{"formula": "Ir adatom on Al(110)", "xc": "r2SCAN+rVV10", "remark": "this method missed its lab check on metal adatoms; one such structure, met by chance", "ΔE_ads relative to the free atom, after incorporation into or rearrangement of the surface [eV]": -9.233}